RuAl (ruthenium monoaluminide) (Pm-3m), interstitial-interstitial C–H complex, CsCl-type structure, 108-site supercell, separation 2.37 Å, 2 shared host neighbours, C with 2 Al and 4 Ru neighbours, H with 2 Ru and 2 Al neighbours by r2SCAN (remark: not checked against measurements) => Eb (positive if bound) -0.034 eV